First-principles data

Compound  Case  Theory  Remark  Result
H adsorbed on the Ir(111) surface with 1.2 preadsorbed EtCp ligands per nm²  1.61 nm² of surface per periodic cell  RPBE//rev-vdW-DF2  the same calculation in rev-vdW-DF2 missed its lab check on clean surfaces; the clean surface's cell may differ in width  adsorption energy penalty vs. the clean surface (positive = weaker binding) 0.16 eV
amorphous 1:1:2 indium-gallium-zinc oxide  O atom (bonded to 2 In, 1 Ga and 1 Zn at 1.84 to 2.35 Å), defect-free quenched configuration #3  LAK on r2SCAN geometries  such values missed their lab check; a learned potential made the glass  electric quadrupole coupling constant C_Q of the O-17 nucleus -2.56 MHz